Calculated properties

Crystal  Case  Method  Remark  out-of-plane IR intensity per cell [km/mol]
α-cristobalite SiO2(101) with a single-silanol density of 4.9 nm⁻²  band of the bend of OH bonded to Si (mixed with the Si-O stretch of OH bonded to Si; the higher in wavenumber of 2 such; one mode per cell) at the reacting site after the step O-HfCl3* + HCOOH → O-HfCl2(O2CH)* + HCl (earlier: HfCl4 binds at O-H and loses Cl as HCl), 1.6 nm² cell  rev-vdW-DF2  not checked against measurements; the product may have lower forms  29